Crystal & Method & Remark & Result \\
\hline
homogeneous gas reaction in which WOCl4 and Ga(CH3)3 swap ligands to yield WO(CH3)Cl3 and Ga(CH3)2Cl & PW6B95-D3(BJ)//ωB97X-D3(BJ) & not checked against measurements & enthalpy of reaction at 298 K -47.6 kJ mol⁻¹ \\
dissociation of Mo((CH3)3CN)2* into Mo((CH3)3CN)* and (CH3)3CN* on Si-terminated Mo5Si3(110) & harmonic transition-state theory on rev-vdW-DF2 & this method missed its lab check on barriers; no saddle, as the path falls straight to the products & log10(kf/s⁻¹) at 200 °C 12.1; log10(kf/s⁻¹) at 300 °C 12.1; log10(kf/s⁻¹) at 400 °C 12.1; log10 of the reverse rate constant in s⁻¹ at 300 °C, per site at unit coverages 10.2 \\